Simulation summary

When the etch step (*Si)SiF3 + HF(g) + HF(g) → *SiH + HF(g) + SiF4(g) (HF breaking the last Si-Si back bond, with a second HF as the proton's relay; once the site has reacted with 2 HF) on H-terminated Si(110) (one H per surface Si atom) (1.25 nm² cell) is calculated with RPBE//r2SCAN+rVV10 (remark: not checked against measurements), the coadsorption energy E_coads of both reactant molecules (negative = bound) is -0.21 eV. We ran RPBE on rescaled rev-vdW-DF2 geometries on subsurface interstitial Cl under the Si-terminated NiSi2(111) surface (2.0 Cl atoms/nm², most stable site up to 2.58 Å deep) (remark: the same calculation in rev-vdW-DF2 missed its lab check on pure metals; a host atom moved far off its site; metastable, as a structure with a displaced host atom lies over 1 eV lower) and found that its E_abs of Cl (gas ref. HCl − 0.5 H2, exothermic negative) is 4.98 eV and its energy relative to the adsorbed state Cl* is 5.95 eV.